Calculated properties

formula & space group & case & theory & remark & result \\
\hline
reaction Sc(N(CH3)2)2* → Sc(N(CH3)2)* + N(CH3)2* on Sc/Si-terminated ScSi(010) (axes c < a < b) & - & - & RPBE//rev-vdW-DF2 & the saddle has no imaginary mode on a rigid slab & reaction barrier measured from the adsorbed reactant 1.13 eV \\
HCl adsorbed on a silicon-terminated Mo3Si(110) slab precovered with 11.8 nitrogen atoms per nm² & - & supercell area of 1.35 nm² & RPBE//rev-vdW-DF2 & the same calculation in rev-vdW-DF2 missed its lab check on clean surfaces; the surface itself rearranges; the layer rearranges into a lower form than its reference; an adsorbed state may be short-lived; may include a further rebuilding of the surface & Ead (negative = bound) 0.04 eV; ΔΔE_ads vs. clean surface (positive = weaker binding) -0.08 eV \\
amorphous oxide of Ga and Zn in the atomic ratio 1:2 & - & O atom (bonded to 1 Ga and 3 Zn; 2.98 Å from the defect) at an O vacancy (charge 0; the missing O was bonded to 1 Ga and 3 Zn; nearest metals Zn at 1.7 Å, Zn at 1.8 Å, Zn at 1.9 Å, Ga at 3.0 Å and Zn at 3.2 Å) & LAK on r²SCAN geometries & such values missed their lab check; a learned potential made the glass; includes a lasting rearrangement of the glass & C_Q(¹⁷O) -3.33 MHz \\
wurtzite gallium(III) nitride & - & In on the Ga site adjacent to Mn on the Ga site, charge +2, spin 1, about C1 symmetry, nucleus: Mn with 4 N at 1.78 to 1.82 Å, part of the defect and with the most spin & HSE06 & not checked against measurements & manganese-55 quadrupolar coupling constant -9.89 MHz; EFG asymmetry parameter η 0.34 \\
β-Si3N4(0001) functionalized with NH2 at 6.0/nm² and NH at 6.0/nm² & - & band of the antisymmetric N-H stretch of weakly hydrogen-bonded NH2 bonded to Si (one mode per cell) at the reacting site after the step N-H* + RuCp2 → N-Ru(C5H5)* + CpH, 1.5 nm² surface cell & PBEsol & such values missed their lab check in r2SCAN+rVV10; the product may have lower forms & harmonic wavenumber 3474 cm-1 \\
α-Ga2O3:Cl (R-3c) with 1.04% of O replaced by Cl (6.5 × 10^20 cm^-3) & - & periodically repeated neutral dopants, lattice constants fixed at the undoped r2SCAN values, no SOC & LAK on r²SCAN geometries & the same calculation in HSE06 missed its lab check & EF − EV 4.714 eV; conduction-electron optical mass m_opt 0.378 mₑ; bare plasma frequency ωp 1.54 eV \\
amorphous Ga-Zn oxide (Ga:Zn = 1:1) & - & O atom (bonded to 2 Ga and 2 Zn; to 2 Ga and 1 Zn without the defect; 3.77 Å from the defect) at interstitial H (charge +1; as a hydroxyl; nearest metals Ga at 2.4 Å, Ga at 2.5 Å, Ga at 2.6 Å, Zn at 2.9 Å and Zn at 3.1 Å) & LAK on r²SCAN geometries & such values missed their lab check; a learned potential made the glass; includes a lasting rearrangement of the glass & C_Q(¹⁷O) 3.32 MHz \\
amorphous SiO2 at a free-OH density of 1.4 nm⁻² & - & reaction Si(Me2amd)2* + H(Me2amd)(g) → Si(Me2amd)3* + H* (on O) (Me2amd = N,N'-dimethylacetamidinate) at a top Si atom (originally bonded to 4 O), 1.45 nm² supercell & ωB97M-V//r²SCAN+rVV10 & not checked against measurements; a state may be metastable; another Si also takes a fifth neighbour, which the equation doesn't show; one patch of a glass that a learned potential made; the site is in a strained three-membered ring; the surface is metastable, as it has a lower form & reaction energy ΔE for taking up the ligand 0.08 eV \\
Al3 Ni2 & P-3m1 & vacancy-mediated Y diffusion, Ni-site substitutional–vacancy pair, vacancy also on the Ni site & r2SCAN & not checked against measurements; the host rearranges differently round the pair and the lone vacancy; in the lowest pair an atom of Al has filled the Ni vacancy and left its own site empty & vacancy–solute binding energy, positive for attraction 1.72 eV \\
hydroxylated wurtzite ZnO(0001) (5.6 bridging OH/nm²) & - & surface O atom (bonded to Zn, and to In of the adsorbate; 0.7 Å above the adsorbate-free surface's top heavy atom) beside the adsorbed product of the step O-H* + In(NMe2)3 → O-In(NMe2)2* + HNMe2, at a coverage of 0.92/nm² & HSE06 ΔSCF on r²SCAN+rVV10 geometries & its lab check passed, but had no case like this; the slab has an unscreened polarization field; the slab's own field lowers the top's lines by roughly 0.2 eV against the substrate's; the product may have lower forms & EB(O 1s) (adsorbate-free surface E_vac = 0, calibrated to one experimental line) 531.43 eV; O 1s BE shift from the substrate signal -1.68 eV \\
wet-etch step in which HF in water breaks the Al-Sb bond of the AlSb cluster model AlCl2(H2O)-SbH2 & - & microsolvated by 3 extra waters, 1 mol/L etchant, metal binds the entering ligand first & r²SCAN-D4/SMD//B3LYP-D4 & this method missed its lab check; the metal has fewer neighbors than in many solids, so may react far more easily than its film; the metal may hold too few waters; ωB97M-V's barriers on metals are below measured ones & ΔG‡ at 25 °C (maximum rise in G from the reactants or any prior minimum) 38.5 kJ/mol; log10(k_Eyring/s⁻¹) per bond at 25 °C with 1 mol/L etchant 6.1 \\
Si2H6(ads) → SiH3SiH2(ads) + H(ads) on Rh(211) with 1.7 nm⁻² of preadsorbed hexafluoroacetylacetonate & - & 1.78 nm² cell, hfac: hexafluoroacetylacetonate & r²SCAN+rVV10//rev-vdW-DF2 & the same calculation in rev-vdW-DF2 missed its lab check on clean surfaces' barriers; the layer has a lower arrangement that the search missed; the search may have missed a lower arrangement of the layer; the saddle is mainly another motion than the bond's breaking; the slab's lower magnetic state isn't used & transition-state energy referenced to the vapor-phase reactant -0.38 eV \\
amorphous oxide of In and Zn in the atomic ratio 5:1 & - & O atom (bonded to 4 In; 3.13 Å from the defect) at an O vacancy holding one H (charge +1; as H on metal; the missing O was bonded to 3 In and 1 Zn; nearest metals In at 2.1 Å, In at 2.2 Å, In at 2.6 Å, Zn at 3.3 Å and In at 3.4 Å) & r2SCAN & such values missed their lab check; a learned potential made the glass & C_Q(¹⁷O) 3.65 MHz; EFG asymmetry parameter η 0.33 \\
reaction TiCpCl3* → TiCl3* + (Cp)* on Al-terminated γ-TiAl(110) precovered with 6.6 H per nm² & - & supercell area of 1.37 nm² & r²SCAN+rVV10//rev-vdW-DF2 & the same calculation in rev-vdW-DF2 missed its lab check on clean surfaces' barriers; the energy of spin polarization is rev-vdW-DF2's; counts from the reactant's rearranged layer; the top may be too high, as its layer is in a higher form than the reactant's; DFT didn't follow the whole path; the slab's lower magnetic state isn't used & transition-state energy referenced to the vapor-phase reactant -0.78 eV \\
reaction Mo(N(CH3)2)3* → Mo(N(CH3)2)2* + N(CH3)2* on Mo/Si-terminated tetragonal MoSi2(110) & - & - & r²SCAN+rVV10//rev-vdW-DF2 & this method puts whole depositions too far uphill & reaction energy at infinite separation of the adsorbed species 0.21 eV \\
wurtzite-type Al0.67Sc0.33N(0001) capacitor with Ta-terminated TaN(111) electrodes at zero bias & - & 8 cation planes thick, ordered alloy with zigzag chains of the rarer cation, rock-salt TaN strained to fit the film, abrupt single-domain model, polarized from bottom to top, with one N vacancy in the outermost layer at the top interface, one per 55 Å², neutral cell, planes counted from the interface that the polarization points away from & r²SCAN+rVV10 & not checked against measurements; the electrode is strained by up to 5.4%; an electrode reconstructed & Fermi-level density of states of cation layer 1 0.044 per eV per cation; Fermi-level density of states of cation layer 2 0.0045 per eV per cation; Fermi-level density of states of cation layer 3 0.00061 per eV per cation; Fermi-level density of states of cation layer 4 0.00013 per eV per cation; Fermi-level density of states of cation layer 5 0.00042 per eV per cation; Fermi-level density of states of cation layer 6 0.0036 per eV per cation \\
gaseous GaCl2(iPr-amd)⁻ & - & doublet, anion of: dichloro(N,N'-diisopropylacetamidinato)gallium & ωB97X-D3(BJ) & - & Hirshfeld charge on Ga 0.23 e; lowest Hirshfeld partial charge on any Cl atom -0.40 e; Hirshfeld charge of the most positive chlorine atom -0.38 e; Hirshfeld charge on the N,N'-di-iso-propylacetamidinate -0.44 e; net Hirshfeld spin population at the Ga site 0.64; minimum Hirshfeld spin population on any Cl atom 0.07 \\
Ga7AlAs8 & F-43m & Cu on Al's site, an ordered alloy & DD-RSH-CAM & this method missed its lab check on levels & E_ZPL (hole capture, initial charge -2) 0.95 eV; relaxation energy E_rel (hole capture, initial charge -2) 0.17 eV; mean phonon energy ħω for hole capture at q = -2 23 meV; lower limit of the Huang-Rhys parameter for hole capture at q = -2 7.3; classical barrier for nonradiative hole capture in charge state -2 0.94 eV; peak emission energy Eem for hole capture at charge -2 (if radiative) 0.79 eV \\
HfC (hafnium monocarbide) & Fm-3m & vacancy-mediated Mn diffusion, Hf-site substitutional–vacancy pair, vacancy also on the Hf site & RPBE on r²SCAN geometries & not checked against measurements; a lower path may be missing; activation energies built on it missed their lab check & migration barrier in all three dimensions 4.51 eV; peak energy of the highest impurity–vacancy exchange step, measured from the most strongly bound impurity–vacancy pair 4.03 eV \\
rutile stannic oxide & - & F on the O site adjacent to Zn on the Sn site, charge 0, spin 1/2, about Cs symmetry, nucleus: Sn with 6 O at 2.01 to 2.14 Å, 2.14 Å from the atom with the most spin & DD-PBE0 on HSE06 geometries & the isotropic part lacks core polarization & isotropic ¹¹⁹Sn hyperfine coupling constant A_iso 143 MHz; anisotropic ¹¹⁹Sn hyperfine coupling constant b (A∥ = a + 2b) 5.55 MHz \\
ZnInGaO4 (indium gallium zinc oxide) & R3m & Pb on the In site, ordered structure, charge state +1, phonon-carrier scattering neglected, directionally averaged & r²SCAN + T-matrix and Boltzmann transport & this method missed its lab check on dopants that give free carriers; the defect's scattering is probably a little low; the real, disordered material conducts heat much less well & kL (300 K, defect conc. 1e17 cm⁻³) 24.0 W/(m·K); lattice component of the thermal conductivity at 300 K with 1 × 10¹⁸ defects per cm³ 23.9 W/(m·K); lattice thermal conductivity (LTC) with 1 × 10^19 defects/cm^3 at T = 300 K 23.6 W/(m·K); κph (T = 300 K, N_def = 1 × 10²⁰ cm⁻³) 21.1 W/(m·K); lattice thermal conductivity at 300 K for a defect concentration of 1 × 10²¹ cm⁻³ 13.9 W/(m·K) \\
V_O–H complex near the a-HfO2/a-In2O3 interface & - & depth in a-HfO2 = 0.0 Å, relative to interface 1 & HSE06 & one site in one model; the defect moves or rebonds away from this site; a lower structure may be missing; the passivant doesn't stay bonded at the defect; its depth differs with its charge; not checked against measurements & binding energy relative to interstitial H 5.4 Å into amorphous HfO2, bound positive, Fermi level at the amorphous In2O3 valence band edge 0.06 eV; binding energy versus interstitial H 5.4 Å into amorphous HfO2, positive if bound, EF at the center of the a-In2O3 band gap 0.06 eV; binding energy (positive if bound) relative to interstitial H 5.4 Å into the amorphous HfO2, Fermi level at the CBM of amorphous In2O3 0.06 eV \\
monoclinic hafnium dioxide & - & Sn on the Hf site adjacent to W on the Hf site, charge 0, spin 1, about C1 symmetry, nucleus: O with 1 W at 2.13 Å and 3 Hf at 2.14 to 2.26 Å, 2.13 Å from the atom with the most spin & HSE06 & - & ¹⁷O HFC principal value Aii (lowest in magnitude) 0.28 MHz; ¹⁷O A-tensor eigenvalue of intermediate magnitude 4.58 MHz; ¹⁷O A-tensor eigenvalue of largest magnitude -5.47 MHz; core spin-polarisation contribution to A_iso(¹⁷O) 1.42 MHz \\
subsurface interstitial C under the TiN(100) surface & - & 1.4 C atoms/nm², most stable site up to 2.15 Å deep & rev-vdW-DF2 & a host atom moved far off its site & vibrational wavenumber of C in the frozen host (lowest of its three modes) 315 cm-1; C local vibrational mode (LVM) frequency, middle of three, host frozen 467 cm-1; highest of the three C normal-mode frequencies in a rigid host 961 cm-1 \\
MoO2Br2/H2 thermal ALD process for Mo on Mo(111) & - & doses: 10 Pa for 2 s then 100 Pa for 10 s, with 5 s purges & a mean-field microkinetic model on r²SCAN+rVV10//rev-vdW-DF2 (worse than guessing on published processes) & this model missed its lab check; a real surface may go on oxidising; no growth of Mo, with solid MoO2 favoured; that may be false, as this functional puts deposition too far uphill & net per-cycle Mo growth at 100 °C 0.00 atoms/nm²; net per-cycle Mo growth at 200 °C 0.00 atoms/nm² \\
a 2-atom Sb cluster on bare NiAl(110) & - & lowest heaped or upright form & r²SCAN+rVV10 & - & shortest Sb-Sb internuclear distance in the cluster 2.64 Å; closest contact with a surface Ni atom 2.51 Å; Q_Bader of the cluster -0.42 e; net spin magnetization of the cluster by Hirshfeld partitioning 1.2 μB; metal–support adhesion energy of the whole cluster, with the free cluster held in its adsorbed shape (positive if bound) 2.02 eV \\
AlN & F-43m & in tension along [100], other stresses relaxed & r2SCAN & past the first instability in r2SCAN & d_min(Al–N) at peak stress (neighbor pairs of the unstrained lattice) 2.17 Å; largest separation of initially neighbouring aluminum and nitrogen atoms at the highest stress reached 2.17 Å \\
Si DB backed by three N atoms near the GaN(1-100)/Si3N4 interface & - & depth in a-Si3N4 = 4.5 Å, relative to interface 1 & HSE06 & one site in one model; one charge is only metastable; this method missed its lab check & (+1/0) charge transition level above the VBM of GaN 3.24 eV; energy from the +1/0 defect transition level up to the GaN CBM -0.03 eV; Fermi level above the amorphous Si3N4 VBM at which charge states +1 and 0 have equal formation energy 2.48 eV; depth of the (+1/0) defect level below the conduction band edge of amorphous Si3N4 1.97 eV; (+1/-1) charge transition level above the VBM of GaN 3.22 eV; energy from the +1/-1 defect transition level up to the GaN CBM -0.01 eV \\
Ge(100)-(2×1):H with one H per dimer atom & - & etch step (*Ge)Ge(OH)3 + HF(g) → *GeH + GeF(OH)3(g) (HF breaking the last Ge-Ge back bond; once the site has reacted with 2 H2O), cell area 1.28 nm² & transition-state theory on r²SCAN+rVV10 & this method missed its lab check on barriers & decadic logarithm of the barrier-crossing frequency per vacant site in s⁻¹ from the gas at 1 Torr and 25 °C -17.3; decadic logarithm of the barrier-crossing frequency per vacant site in s⁻¹ from the gas at 1 Torr and 250 °C -8.8; decadic logarithm of the barrier-crossing frequency per vacant site in s⁻¹ from the gas at 1 Torr and 600 °C -4.1; decadic logarithm of the barrier-crossing rate constant in s⁻¹ from the adsorbed state at 25 °C -16.6; decadic logarithm of the barrier-crossing rate constant in s⁻¹ from the adsorbed state at 250 °C -4.0; decadic logarithm of the barrier-crossing rate constant in s⁻¹ from the adsorbed state at 600 °C 2.8 \\
In-Ga-Zn oxide (amorphous, 2:1:2 metal atomic ratio) & - & O atom (bonded to 3 In and 1 Zn at 1.96 to 2.19 Å), sample 6, generated by quenching, no defect introduced & HSE06 on r²SCAN geometries & such values missed their lab check; a learned potential made the glass & C_Q(¹⁷O) 2.00 MHz \\
Sn segregated to the coincidence interface between Ru(0001) and O-terminated alpha-quartz SiO2(0001) & - & 1 solute per 0.82 nm², 13:4 surface unit cell match, twist angle 13.9°, SiO2 strain -0.9% and -0.9% & r2SCAN & not checked against measurements; an idealized interface, with no sites tried inside the SiO2; the fracture surfaces are metastable; the bare oxygen-rich face may have a lower form & surface segregation energy, substitutional solute in bulk Ru to the Ru fracture surface, negative if bound -2.46 eV \\
one Re adatom on free-standing monolayer h-BN with a Stone-Wales defect & - & adatom site after deposition from below & r²SCAN+rVV10 & - & QB(Re) 0.10 e; μ_Re (Hirshfeld) 0.84 μB; total spin moment of the cell 1 μB; distance of closest approach between Re and N atoms 1.99 Å; distance of closest approach between Re and B atoms 1.99 Å \\